Computed values

According to r2SCAN+rVV10, an antiparallel bilayer of boron phosphide on WS2 with its upper layer shifted 1/6 of the cell's long diagonal from AbA Ac stacking (sites lettered from the bottom, anions in capitals, strained to a common lattice, AbA Ba is at 1/3) (remark: not checked against measurements) has an energy relative to AbA Ba stacking of 11.69 meV per unit cell, a d_int (distance between the layers' facing atomic planes) of 3.658 Å and an electrostatic potential offset between vacuum plateaus (top minus bottom) of 82.9 mV.